First-principles data

rev-vdW-DF2//r²SCAN+rVV10 gives the reaction ZrH3* + F* → Zr vacancy + ZrH3F(g) at a top Zr atom (originally bonded to 6 F) on β-ZrF4(100) (1.54 nm² cell) (remark: not checked against measurements) a ΔE$_{des}$ of the etch product of 3.09 eV.
r²SCAN+rVV10 gives the reaction Hf(C2H5)* + 3 F* → Hf vacancy + HfF3(C2H5)(g) at a top Hf atom (originally bonded to already come out onto the surface, 6.3 Å from its site, and has 6 F) on fluorinated monoclinic HfO$_2$($\bar{1}$11) surface at a F coverage of 18.3 nm⁻² (on a reconstructed surface, cell area 1.31 nm²) (remark: not checked against measurements; the surface has many rebuilt forms, and lower ones may exist; the surface is metastable, as it has a lower form) a ΔE$_{des}$ of the etch product of 2.79 eV.
HSE06-D3(BJ)//r²SCAN+rVV10 gives the reaction GaBr* + 2 F* → Ga vacancy + GaF2Br(g) at a top Ga atom (originally bonded to 3 F and 2 O) on fluorinated β-Ga$_2$O$_3$(010), θ(F) = 11.6 nm⁻² (1.37 nm² surface cell) (remark: not checked against measurements; the surface is metastable, as it has a lower form) a ΔE$_{des}$ of the etch product of 4.51 eV.
r²SCAN+rVV10 gives the reaction Hf(hfac)4* → Hf vacancy + Hf(hfac)4(g) at a top Hf atom (originally bonded to already come out onto the surface, 6.3 Å from its site, and has 6 F) on fluorinated monoclinic HfO2(-111), with 18.3 F per nm² (in a rebuilt form of the surface, 1.31 nm² cell) (remark: not checked against measurements; crowded by its periodic images; the surface has many rebuilt forms, and lower ones may exist; the surface is metastable, as it has a lower form) a ΔE$_{des}$ of the etch product of 3.09 eV.
ωB97M-V//r²SCAN+rVV10 predicts that the reaction Al(CH3)3* → Al vacancy + Al(CH3)3(g) at a top Al atom (originally bonded to 5 F) on a-AlF$_3$ (1.39 nm² surface cell) (remark: not checked against measurements; a state may be metastable; one site of one small amorphous model) has a ΔE$_{des}$ of the etch product of 2.22 eV.
RPBE//r²SCAN+rVV10 predicts that the reaction Hf(acac)* + 3 F* → Hf vacancy + HfF3(acac)(g) at a top Hf atom (originally bonded to 6 F) on amorphous HfF4 (1.39 nm² cell) (remark: not checked against measurements; one site of one small amorphous model) has a ΔE$_{des}$ of the etch product of 0.95 eV.
RPBE//r²SCAN+rVV10 gives the reaction Zr(tfac)* + 3 F* → Zr vacancy + ZrF3(tfac)(g) (tfac = trifluoroacetylacetonate) at a top Zr atom (originally bonded to 6 F) on β-ZrF$_4$(100) surface (1.54 nm² surface cell) (remark: not checked against measurements) a ΔE$_{des}$ of the etch product of 0.58 eV.
RPBE//r²SCAN+rVV10 gives the reaction La(acac)* + 2 Cl* → La vacancy + LaCl2(acac)(g) at a top La atom (originally bonded to 8 Cl) on (10$\bar{1}$0) facet of LaCl$_3$ (1.96 nm² surface cell) (remark: not checked against measurements) a ΔE$_{des}$ of the etch product of 1.47 eV.
rev-vdW-DF2//r²SCAN+rVV10 predicts that the reaction Cu(hfac)(PMe3)* → Cu(hfac)(PMe3)(g) at the added Cu atom (originally bonded to 3 Cu) on Cu(111) (one adatom) (1.37 nm² surface cell) (remark: not checked against measurements; a state may be metastable) has a ΔE$_{des}$ of the etch product of 1.58 eV.
RPBE//r²SCAN+rVV10 gives the reaction Ga(CH3)2* + F* → Ga vacancy + GaF(CH3)2(g) at a top Ga atom (originally bonded to 5 F) on GaF$_3$(01$\bar{1}$2) at its fivefold site (2.01 nm² surface cell) (remark: not checked against measurements; a state may be metastable) a ΔE$_{des}$ of the etch product of 0.80 eV.
ωB97M-V//r²SCAN+rVV10 gives the reaction Mg(OiPr)2* → Mg vacancy + Mg(OiPr)2(g) at a top Mg atom (originally bonded to 5 Cl) on (10$\bar{1}$4) facet of MgCl$_2$ (1.56 nm² surface cell) (remark: not checked against measurements) a ΔE$_{des}$ of the etch product of 4.55 eV.
ωB97M-V//r²SCAN+rVV10 gives the reaction Al(CH3)2* + F* → Al vacancy + AlF(CH3)2(g) at a top Al atom (originally bonded to 2 O and 2 F) on amorphous Al2O3 with 7.2 F per nm² (1.11 nm² cell) (remark: not checked against measurements; a state may be metastable; one patch of a glass that a learned potential made; the surface is metastable, as it has a lower form) a ΔE$_{des}$ of the etch product of 2.61 eV.
RPBE//r²SCAN+rVV10 gives the reaction Zn(CO)2* + 2 Cl* → Zn vacancy + ZnCl2(CO)2(g) at a top Zn atom (originally bonded to 4 Cl) on delta-ZnCl$_2$ (100) (1.82 nm² surface cell) (remark: not checked against measurements; a state may be metastable) a ΔE$_{des}$ of the etch product of 0.27 eV.
r²SCAN+rVV10 gives the reaction ZnCl2(NMe3)2* + 2 H* (on O) → Zn vacancy holding 2 H + ZnCl2(NMe3)2(g) at a top Zn atom (originally bonded to 3 O) on bare wurtzite ZnO(10-10) (1.34 nm² cell) (remark: not checked against measurements; a state may be metastable) a ΔE$_{des}$ of the etch product of 2.75 eV.
rev-vdW-DF2//r²SCAN+rVV10 predicts that the reaction CoCl2(NH3)2* → CoCl2(NH3)2(g) at the added Co atom (originally bonded to 3 Co) on Co(0001) (one adatom) (1.31 nm² surface cell) (remark: not checked against measurements; a state may be metastable; another spin state is close in energy) has a ΔE$_{des}$ of the etch product of 3.03 eV.
RPBE//r²SCAN+rVV10 predicts that the reaction Cu(HCOO)* + Cl* → Cu vacancy + CuCl(HCOO)(g) at a top Cu atom (originally bonded to 4 Cl) on (001) facet of CuCl$_2$ (1.67 nm² surface cell) (remark: not checked against measurements; a lower magnetic state may exist; its electronic state is in doubt) has a ΔE$_{des}$ of the etch product of 0.78 eV.